First-principles data

crystal	symmetry	system	functional	remark	equilibrium activation energy of diffusion by Rh vacancies, from its most stable site (Rh-rich) [eV]	equilibrium activation energy of diffusion by Rh vacancies, from its most stable site (Al-rich) [eV]
RhAl	Pm-3m, No. 221	chromium impurity atoms dissolved, chemical potentials bounded by the elemental phases or spontaneous vacancy formation, competing compounds not considered	r²SCAN	this method missed its lab check; this route is in doubt	7.57	3.55